Formula & Space group & Method & Result \\
\hline
Co1 Hf1 Rh1 Ti1 & F-43m, no. 216 & r2SCAN meta-GGA & Hf atomic magnetic moment μ(Hf) -0.07 Bohr magnetons; Ti atomic magnetic moment μ(Ti) 0.11 Bohr magnetons; Co atomic magnetic moment μ(Co) 1.57 Bohr magnetons; Rh atomic magnetic moment μ(Rh) 0.33 Bohr magnetons \\
Mn1 Pd8 Pt2 & C2/m, no. 12 & r2SCAN meta-GGA & Mn atomic magnetic moment μ(Mn) 4.19 Bohr magnetons; Pt atomic magnetic moment μ(Pt) 0.29 Bohr magnetons \\
Co3 Ti1 Zr2 & Imma, no. 74 & r2SCAN meta-GGA & Ti atomic magnetic moment μ(Ti) -0.32 Bohr magnetons \\
SrNi2Cu & R-3m & r2SCAN meta-GGA & Ni atomic magnetic moment μ(Ni) 0.18 Bohr magnetons \\
Cs2RbCr2Br7 & I4/mmm & r²SCAN+U+rVV10 & Cr atomic magnetic moment μ(Cr) 3.69 Bohr magnetons \\
Ca1 Cl6 Tl1 V1 & P312, no. 149 & r²SCAN+U+rVV10 & V atomic magnetic moment μ(V) 1.76 Bohr magnetons \\
K2 O12 Pa1 U3 & R-3m, no. 166 & r2SCAN meta-GGA & U atomic magnetic moment μ(U) 0.30 Bohr magnetons \\
Ba2 Cs1 O5 Pu1 & Immm, no. 71 & r2SCAN meta-GGA & Pu atomic magnetic moment μ(Pu) 2.76 Bohr magnetons \\
Sc2TiNi9 & P4/mmm & r2SCAN meta-GGA & Sc atomic magnetic moment μ(Sc) -0.06 Bohr magnetons; Ti atomic magnetic moment μ(Ti) -0.10 Bohr magnetons \\
Al4 Co5 Cr1 & P4/mmm, no. 123 & r2SCAN meta-GGA & Cr atomic magnetic moment μ(Cr) 1.60 Bohr magnetons \\
Na2 Rb3 S6 U1 & C2/m, no. 12 & r²SCAN+rVV10 & U atomic magnetic moment μ(U) -0.18 Bohr magnetons \\
Co3 Si1 Ta2 & P63/mmc, no. 194 & r2SCAN meta-GGA & Ta atomic magnetic moment μ(Ta) 0.05 Bohr magnetons; Co atomic magnetic moment μ(Co) 0.08 Bohr magnetons \\
Cu2 Fe7 Sc3 & R-3m, no. 166 & r2SCAN meta-GGA & Cu atomic magnetic moment μ(Cu) 0.09 Bohr magnetons \\
Te5 Tl4 U1 & I4/m, no. 87 & r²SCAN+rVV10 & U atomic magnetic moment μ(U) 2.09 Bohr magnetons \\
Ba2 N1 Ni2 Sb2 & C2/m, no. 12 & r2SCAN meta-GGA & Ni atomic magnetic moment μ(Ni) 0.13 Bohr magnetons; N atomic magnetic moment μ(N) 0.09 Bohr magnetons \\
Ni4 Pt1 Sc1 & F-43m, no. 216 & r2SCAN meta-GGA & Sc atomic magnetic moment μ(Sc) -0.12 Bohr magnetons; Ni atomic magnetic moment μ(Ni) 0.53 Bohr magnetons; Pt atomic magnetic moment μ(Pt) 0.16 Bohr magnetons \\
Br6 Rb4 V1 & R-3c, no. 167 & r²SCAN+U+rVV10 & V atomic magnetic moment μ(V) 2.62 Bohr magnetons \\
Gd1 O6 Rb3 Sb2 & P-3m1, no. 164 & r2SCAN meta-GGA & Gd atomic magnetic moment μ(Gd) 6.86 Bohr magnetons \\
Co2 Ge1 La1 & P63/mmc, no. 194 & r2SCAN meta-GGA & La atomic magnetic moment μ(La) -0.12 Bohr magnetons; Co atomic magnetic moment μ(Co) 1.64 Bohr magnetons \\
Cu3 Fe1 & R-3m, no. 166 & r2SCAN meta-GGA & Fe atomic magnetic moment μ(Fe) 2.92 Bohr magnetons \\
Ir1 Ni2 Pt3 & Cmmm, no. 65 & r2SCAN meta-GGA & Ir atomic magnetic moment μ(Ir) 0.26 Bohr magnetons \\
Cl6 Hg1 Pu1 Tl2 & R3, no. 146 & r²SCAN+rVV10 & Pu atomic magnetic moment μ(Pu) 3.86 Bohr magnetons \\
Hf1 Ti3 Zn2 & P4/mmm, no. 123 & r2SCAN meta-GGA & Hf atomic magnetic moment μ(Hf) 0.04 Bohr magnetons \\
MnPt5Cu2 & I4/mmm & r2SCAN meta-GGA & Mn atomic magnetic moment μ(Mn) 4.08 Bohr magnetons; Cu atomic magnetic moment μ(Cu) 0.06 Bohr magnetons \\